Calculated properties

r²SCAN predicts that an O atom (bonded to 3 Ga and 1 Zn; 2.63 Å from the defect) at interstitial H (charge -1; as a hydroxyl; nearest metals Ga at 2.3 Å, Ga at 2.4 Å, Zn at 2.4 Å, In at 2.6 Å and Zn at 2.7 Å) in InGaZnO4 in the amorphous phase (remark: such values missed their lab check; a learned potential made the glass; it may ionize in a larger cell; metals trap two of the electrons, and in HSE06 such forms are almost never as stable as charge +1; includes a lasting rearrangement of the glass) has a quadrupole coupling C_Q of ¹⁷O of 3.81 MHz and a field-gradient asymmetry η of 0.85.